Calculated properties

## As2Hf2IrRh [P-4m2, No. 115]
DFT (r2SCAN) results
cell volume per atom: 18.6 Å^3/atom

## Sr4Ca4SiGe3 [I4mm]
DFT (r2SCAN) results
cell volume per atom: 31.6 Å^3/atom

## Pb3SSe3Sn [Cm, No. 8]
DFT (r2SCAN) results
cell volume per atom: 28.5 Å^3/atom

## CrV4 [R-3m, No. 166]
DFT (PBEsol) results
cell volume per atom: 12.5 Å^3/atom

## AgCuGeMgO4 [I-4, No. 82]
DFT (PBEsol) results
cell volume per atom: 12.6 Å^3/atom

## B4CaNb [P6/mmm, No. 191]
DFT (PBEsol) results
cell volume per atom: 10.3 Å^3/atom

## Cu5NiPtW [I4mm, No. 107]
EAM (force field) results
remark: doubtful: it relaxed to a cell whose proportions differ from the given one's by over 8%
cell volume per atom: 12.5 Å^3/atom

## GaO3Si [P-31m, No. 162]
hybrid DFT (HSE06) results
cell volume per atom: 11.4 Å^3/atom